Computed values

Ir2Pd3 in R-3m by DFT (r2SCAN) -> optical dielectric constant (real part, 633 nm) -26, imaginary part of the dielectric function at 633 nm 25
Ca2GaSi2 in C2/m by DFT (r2SCAN) -> optical dielectric constant (real part, 633 nm) 8.7, imaginary part of the dielectric function at 633 nm 10